Calculated properties

r²SCAN, with a core hole gives NdAuAs₂ in I4̄m2 (element: Au) a mean Au 4f7/2 binding energy with a core hole of 85.25 eV and a range of the Au 4f7/2 binding energies over the sites of 0.00 eV.
r²SCAN, with a core hole gives Au4Pb in I4/m (element: Au) a mean Au 4f7/2 binding energy with a core hole of 84.01 eV and a range of the Au 4f7/2 binding energies over the sites of 0.00 eV.